DFT results

| crystal | space group | system | method | remark | result |
|---|---|---|---|---|---|
| Zr3Pt | Pm-3n, no. 223 | - | DFT-PBEsol | - | calculated band-gap energy 0.00 eV |
| lithium fluoride | - | neutral Li self-interstitial, 32-atom cell | PBEsol+D3 | - | net magnetic moment of the simulation cell (spin only) 1 μB; largest local magnetic moment (spin contribution) 0.164 μB |
| MgIrZn | I4mm, no. 107 | - | PET-OMAD-S (machine-learned potential) | - | frequency of the lowest Γ-point optical mode (negative values denote imaginary frequencies) 160.8 1/cm |
| Sc8C2O | C2/m | (110) surface, 5.6 Å film | DFT (LDA) | doubtful: it includes the strain energy of another functional's geometry | specific surface energy 1.55 J/m2 |
| Ca2Cu2Ga | Immm | (100) surface, 4.2 Å film | DFT (LDA) | - | specific surface energy 1.24 J/m2 |
| MgPt2Si2(010) surface | C2/m, no. 12 | 10.3 Å film | hybrid DFT (HSE06) | doubtful: it includes the strain energy of another functional's geometry | specific surface energy 2.08 J/m2 |
| Sn3Br2I4 | P-3m1, no. 164 | - | hybrid DFT (HSE06) | - | calculated widest band gap in the vicinity of the Fermi level 2.288 eV; calculated occupied-unoccupied gap 2.288 eV |
| SrLa2SnO6 | P21/c, no. 14 | Sn-site Al, 1 in 4 | DFT (r2SCAN) | - | substitutional energy -1.25 eV |
| MgFeBi2O6 | R3, no. 146 | Mg-site Sc, 1 in 4 | DFT (r2SCAN) | - | a 5.595 Å; unit-cell edge length c 13.84 Å; average distance from the dopant site to its 6 nearest neighbors 2.084 Å; ΔV_atom/V_atom 1.972 % |
| ordered Hf3Te0.5S0.5 | I222, no. 23 | - | DFT (r2SCAN) | - | ΔH_f -0.55 eV per atom |
| Ta5MoN6 | P-6 | - | PET-OMAD-S (machine-learned potential) | - | single-crystal elastic constant C44 195.2 GPa; ν_H 0.265 |
| Y3Au4Ga2 | C2/m | (010) surface, 9.0 Å film | HSE12s | - | calculated band-gap energy 0.00 eV |
| TiCoNi2Al2(010) surface | Cmmm, no. 65 | 6.2 Å film | PET-OMat-S (machine-learned potential) | - | specific surface energy 1.40 J/m2 |
| Ti8Ir2Ga(100) surface | C2/m, no. 12 | 11.3 Å film | DFT-PBEsol | - | specific surface energy 2.50 J/m2 |
| ScIn3AlN5(100) surface | Imm2, no. 44 | 5.1 Å film | DFT (r2SCAN) | doubtful: the cell's symmetry or starting geometry may have kept it from a lower structure | conduction band minimum below the vacuum level 4.40 eV |
| RbAgC2 | P4/mmm | - | DFT-PBEsol | - | calculated widest band gap in the vicinity of the Fermi level 2.451 eV; calculated occupied-unoccupied gap 2.451 eV |
| K2AuAsS4 | P21/m, no. 11 | neutral K vacancy (11-fold site), 32-atom cell, from the pure elements | PET-MAD-S 1.6+D3(BJ) (machine-learned potential) | - | defect formation enthalpy ΔH_f 4.04 eV |
| KNaNbOF5(100) surface | P4/nmm, no. 129 | 6.0 Å film | DFT (r2SCAN) | - | ⟨d_NN⟩ 2.045 Å; distance between the top and bottom atomic planes of the slab 5.668 Å; minimum atomic pair distance r_min 1.741 Å |
| B3Si | Imma | Be substituting for B (site 1 of 4), 1 in 48 | DFT-PBEsol | doubtful | net magnetic moment of the simulation cell (spin only) 0.192 μB; largest local magnetic moment (spin contribution) 0.013 μB |
| ordered Sc0.75Ga0.25N | Cmmm, no. 65 | N-site Si (next to 2 Ga and 4 Sc), 25% Si | hybrid DFT (HSE06) | - | calculated occupied-unoccupied gap 0.000 eV |
| rhombohedral perovskite potassium niobium oxide | - | O-site S, 1 in 21 | DFT (r2SCAN) | - | substitutional energy 3.87 eV |
| SrHN | I4mm | (110) surface, 10.6 Å film | WC | doubtful: it includes the strain energy of another functional's geometry | specific surface energy 0.24 J/m2 |
| InBiO2(10-10) surface | P63/mmc, no. 194 | 14.5 Å film | hybrid DFT (HSE06) | - | DOS near E_F (about ±0.2 eV) 0.135 states/eV per atom |
| MoSTe | Pmmn, no. 59 | freestanding sheet, 1 layer | rev-vdW-DF2 | - | conduction band minimum below the vacuum level 4.11 eV |